First-principles data

At the HSE level, LaO4Pa (I4_1/amd, tetragonal) shows a computed electronic band gap of 4.53 eV.
At the HSE level, KAgCO3 (Ibca) shows a computed electronic band gap of 3.79 eV.
At the HSE level, Cu2LaO2Se2Y (Pmma, orthorhombic) shows a computed electronic band gap of 2.36 eV.
At the HSE level, MgAl4As4S (R3m) shows a computed electronic band gap of 1.95 eV.
According to r²SCAN, Cd2N8Ti9Zn2 (P-3m1, trigonal) has a computed electronic band gap of 0.00 eV.
According to r²SCAN+rVV10, CsCuS3Te (C2/m, monoclinic) has a computed electronic band gap of 1.42 eV. In experiments on CsCuS3Te (cubic), the band gap is 2.15 eV.
According to HSE, Li3Ga2N3 (P63mc) has a computed electronic band gap of 2.23 eV.
At the DD-r²SCANH with spin-orbit coupling level, C9GeSi8 (I-4m2, tetragonal) shows a computed electronic band gap of 2.61 eV.